Formula, Case, Method, Remark, Result
Mo(EtCp) adsorbed on Mo(110), -, rev-vdW-DF2, -, total net Bader charge summed over the adsorbate atoms -1.10 e; change in work function due to adsorption of one adsorbate per 1.12 nm² -1.10 eV; highest-frequency harmonic mode of the adsorbate 3091 cm⁻¹
gas-phase reaction Zn(NHtBu)2 → Zn(NHtBu) + NHtBu, -, PBE0-D3(BJ), not checked against measurements, bond dissociation energy at 298 K (as an enthalpy) 315.4 kJ mol⁻¹; ΔS_rxn at 298 K and 1 bar 196 J/(mol K)
gas-phase dissociation Ta(NMe2)3 → Ta(NMe2)2 + NMe2, -, r²SCAN-D4//ωB97X-D3(BJ), not checked against measurements, BDE at 0 K 3.66 eV
amorphous-phase AlN, "one H2O molecule, at one cell's lowest site, centred 1.83 Å from the nearest atom of the undisturbed glass, closest contact H to N 1.36 Å", r²SCAN on r²SCAN+rVV10 geometries, "not checked against measurements; a learned potential made the glass; bonds of the glass change; for the intact gas, which may also react with the glass", "binding energy of the dissolved species in the host (free gas as zero, negative if bound) 3.12 eV"